First-principles data

Compound; Space group; Theory; Mixing enthalpy with respect to Pmn21 BeSiP2 and Pmn21 BeSiAs2 [meV/atom]
ordered BeSiAs0.5P1.5; Pm; rSCAN; 7.140